First-principles data

With DFT (PBEsol), we obtain for tetragonal SnPb5SiC in #82 a ΔEf of 0.67 eV per atom.
With r2SCAN meta-GGA, we obtain for orthorhombic Ta5MoN6 in #44 a ΔEf of -1.21 eV per atom.
With DFT-LDA, we obtain for trigonal Sr2TeI2 in #164 a ΔEf of -1.95 eV per atom.
Calculations on orthorhombic Ga4AlP4As in #44 with rMS-RPBEl yield a ΔEf of -0.44 eV per atom.
With DFT (PBEsol), we obtain for orthorhombic Ga3AlP3Sb in #38 a ΔEf of -0.29 eV per atom.
With HSE06 hybrid DFT, we obtain for trigonal Hf2Nb4CN5 in #156 (remark: doubtful: it includes the strain energy of another functional's geometry) a ΔEf of -1.21 eV per atom.
With MS0, we obtain for rhombohedral Al7NP3As3 in #160 (remark: doubtful: it includes the strain energy of another functional's geometry) a ΔEf of -0.65 eV per atom.
Calculations on rhombohedral FrFeF6 in #166 with HSE06 hybrid DFT yield a ΔEf of -2.17 eV per atom.
Calculations on tetragonal HgBeC4N4S4 in #82 with HSE06 hybrid DFT (remark: doubtful: it includes the strain energy of another functional's geometry) yield a ΔEf of -0.02 eV per atom.
With optPBE-vdW, we obtain for hexagonal PrAuPb in #186 a ΔEf of -0.70 eV per atom.
Calculations on Ga4Al2P5Sb in P3m1 with DFT-LDA (remark: doubtful: it includes the strain energy of another functional's geometry) yield a ΔEf of -0.33 eV per atom.
Calculations on rhombohedral Lu2SiS in #166 with r2SCAN+SOC yield a ΔEf of -1.49 eV per atom.
With MACE-MPA-0 (machine-learned potential), we obtain for MgZn2O3 in Immm a ΔEf of -1.90 eV per atom.
With rev-vdW-DF2, we obtain for orthorhombic Co2Al2PbSi in #74 a ΔEf of -0.14 eV per atom.
Calculations on monoclinic Ni4LiSb in #12 with r2SCAN meta-GGA yield a ΔEf of -0.10 eV per atom.
With RPA@PBEsol, we obtain for tetragonal Ti2FeIr2PdAl2 in #115 (remark: doubtful: it includes the strain energy of another functional's geometry) a ΔEf of -0.82 eV per atom.
With r2SCAN+SOC, we obtain for rhombohedral CaCu4Sb2 in #166 a ΔEf of -0.28 eV per atom.
Calculations on cubic HfAuMg2 in #216 with SevenNet-l3i5 (machine-learned potential) yield a ΔEf of -0.18 eV per atom.
Calculations on orthorhombic PtAu5 in #65 with r2SCAN meta-GGA yield a ΔEf of 0.01 eV per atom.
With r2SCAN meta-GGA, we obtain for rhombohedral Ba6MgZnS8 in #155 a ΔEf of -2.12 eV per atom.
Calculations on trigonal TaZrC in #157 with vdW-DF-cx yield a ΔEf of -0.59 eV per atom.
Calculations on tetragonal YIrCoSi2 in #119 with r2SCAN meta-GGA yield a ΔEf of -0.98 eV per atom.
With r2SCAN meta-GGA, we obtain for tetragonal Ni2AuGa in #123 a ΔEf of -0.19 eV per atom.
With DFT (PBEsol), we obtain for MgZn2SSe2 in I-4m2 a ΔEf of -0.87 eV per atom.
With MACE-MPA-0 (machine-learned potential), we obtain for monoclinic YScSeS in #6 a ΔEf of -1.79 eV per atom.
With HSE06 hybrid DFT, we obtain for hexagonal Pt5In in #189 a ΔEf of -0.29 eV per atom.
With LAK, we obtain for SrAlGaPo4 in I222 (remark: doubtful: it includes the strain energy of another functional's geometry) a ΔEf of -0.58 eV per atom.
Calculations on tetragonal MgCdGe2P4 in #82 with r2SCAN+SOC yield a ΔEf of -0.29 eV per atom.
With DFT (PBEsol), we obtain for GaAl4N5 in I4/m a ΔEf of -1.13 eV per atom.
Calculations on orthorhombic Ni2PdSn in #63 with DFT (PBEsol) yield a ΔEf of -0.29 eV per atom.
Calculations on orthorhombic SrCu2O3 in #65 with BLYP yield a ΔEf of -1.50 eV per atom.
Calculations on WNi3Ga2 in P4/mmm with SevenNet-0 (machine-learned potential) (remark: doubtful: it relaxed to a cell whose proportions differ from the given one's by over 8%) yield a ΔEf of -0.24 eV per atom.